1. PbLiNaGeS4 in I-4: PET-OMat-S (machine-learned potential) (remark: doubtful: the cell and its end members may not have kept one structure) Li2PbGeS4–Na2PbGeS4 mixing energy (I-42m endmembers as reference) 1.174 meV atom⁻¹